Computed values

r2SCAN+D4 gives DyTh2 (#164) a bulk elastic modulus of 51 GPa.